DFT results

r2SCAN run on La2Zn6Ge3 in P-62m finished: average QTAIM atomic volume of La = 22.5 Å3, average QTAIM atomic volume of Zn = 16.3 Å3, average QTAIM atomic volume of Ge = 22.8 Å3
r2SCAN run on Y3Pd2 in R-3 finished: nearest-neighbour Y–Pd distance = 2.88 Å
r2SCAN run on Cu2Au6Zn in P42/mnm finished: theoretical band gap with SOC = 0.00 eV
r2SCAN run on CaLaS2 in P4/mmm finished: lightness in the CIE L*a*b* color space = 38, CIE 1976 a* coordinate = -2, CIE 1976 b* coordinate = 11, chroma C* = 11
r²SCAN+rVV10 run on LaMnSb3 in Pbcm, 121Sb Mössbauer resonance finished: average Mössbauer isomer shift (IS) referenced to InSb = -0.51 mm/s
r2SCAN run on La3Rh2Ga3 in C2/m finished: lightness in the CIE L*a*b* color space = 79, CIE 1976 a* coordinate = 0.00, CIE 1976 b* coordinate = 5, chroma C* = 5
r²SCAN+U run on tungsten pentoxide in P2/m finished: nearest-neighbour W–O distance = 1.79 Å
r2SCAN run on C5H5NCl2 in P21/m finished: bandgap (r2SCAN, SOC not included) = 3.07 eV